{"compound": "Rb1 S3", "space_group": "P-1, No. 2", "method": "r2SCAN+rVV10 shifted to the HSE06 gap", "index of refraction at 589 nm along a principal axis tilted 57° from b": 1.71, "index of refraction at 589 nm along a principal axis tilted 33° from b": 1.87, "index of refraction at 589 nm for light polarized 28° from the c-axis": 2.58}
{"compound": "K2WCl6", "space_group": "C2/m", "method": "r2SCAN+U+rVV10 shifted to the HSE06 gap", "index of refraction at 589 nm for light polarized 39° from the c-axis": 1.96, "index of refraction at 589 nm along a principal axis tilted 40° from b": 1.99, "index of refraction at 589 nm approximately perpendicular to the bc-plane": 2.04}